{"compound": "strontium orthostannate (Sr2SnO4)", "space_group": "P42/ncm", "system": "phosphorus-on-oxygen substitution (P_O) (site 2 of 3), 1 of 16 replaced", "method": "DFT (r2SCAN)", "M_tot per cell [μ_B]": 1, "largest local magnetic moment (spin contribution) [μ_B]": 0.503}
{"compound": "CsLaS2", "space_group": "R-3m", "system": "arsenic-on-sulfur substitution (As_S), 1 of 14 replaced", "method": "vdW-DF-cx", "M_tot per cell [μ_B]": 0.999, "largest local magnetic moment (spin contribution) [μ_B]": 0.305}
{"compound": "Ag2In2SiSe6", "space_group": "Cc", "system": "Pb substituting for In (site 1 of 2), 1 in 8", "method": "BLYP", "remark": "doubtful: the moment doesn't fit the electron count, so bands are partly filled on this k-mesh", "M_tot per cell [μ_B]": 0.873, "largest local magnetic moment (spin contribution) [μ_B]": 0.191}
{"compound": "zinc telluride (ZnTe)", "space_group": "F-43m", "system": "platinum-on-zinc substitution (Pt_Zn), 1 of 16 replaced", "method": "TASK", "remark": "doubtful", "M_tot per cell [μ_B]": 1.985, "largest local magnetic moment (spin contribution) [μ_B]": 0.730}
{"compound": "CrNiF6", "space_group": "R-3", "system": "oxygen-on-fluorine substitution (O_F), 1 of 24 replaced", "method": "DFT-PBEsol", "M_tot per cell [μ_B]": 1, "largest local magnetic moment (spin contribution) [μ_B]": 1.761}
{"compound": "full-Heusler ZrFe2Si", "system": "neutral vacancy on the zirconium sublattice (V_Zr), supercell of 32 atoms", "method": "LDA (VWN)", "remark": "doubtful: the moment doesn't fit the electron count, so bands are partly filled on this k-mesh", "M_tot per cell [μ_B]": 8.686, "largest local magnetic moment (spin contribution) [μ_B]": 1.239}
{"compound": "KCuH2", "space_group": "C2/m", "system": "neutral vacancy on the hydrogen sublattice (V_H) (site 1 of 2), supercell of 32 atoms", "method": "DFT (r2SCAN)", "M_tot per cell [μ_B]": 1, "largest local magnetic moment (spin contribution) [μ_B]": 0.027}
{"compound": "AgCr4AlS8", "space_group": "F-43m", "system": "neutral silver self-interstitial (Ag_i), supercell of 28 atoms", "method": "DFT (r2SCAN)", "remark": "not the ground state; doubtful: the moment doesn't fit the electron count, so bands are partly filled on this k-mesh", "M_tot per cell [μ_B]": 24.89, "largest local magnetic moment (spin contribution) [μ_B]": 3.048}
{"compound": "zinc-blende indium nitride", "system": "chromium-on-indium substitution (Cr_In), 1 of 16 replaced", "method": "PBEsol+SOC", "remark": "doubtful: the moment doesn't fit the electron count, so bands are partly filled on this k-mesh", "M_tot per cell [μ_B]": 2.036, "largest local magnetic moment (spin contribution) [μ_B]": 1.849, "maximum absolute site-resolved orbital moment m_orb [μ_B]": 0.036}
{"compound": "Na4RuH6", "space_group": "R-3c", "system": "Ir substituting for Ru, 1 in 4", "method": "DFT-PBEsol", "remark": "doubtful", "M_tot per cell [μ_B]": 0.407, "largest local magnetic moment (spin contribution) [μ_B]": 0.030}
{"compound": "scheelite-type zirconium germanate", "system": "nickel-on-germanium substitution (Ni_Ge), 1 of 4 replaced", "method": "DFT-PBEsol", "M_tot per cell [μ_B]": 2, "largest local magnetic moment (spin contribution) [μ_B]": 1.166}
{"compound": "triclinic copper tungstate", "system": "bismuth-on-copper substitution (Bi_Cu), 1 of 4 replaced", "method": "PBEsol+U", "remark": "not the ground state", "M_tot per cell [μ_B]": 2, "largest local magnetic moment (spin contribution) [μ_B]": 0.518}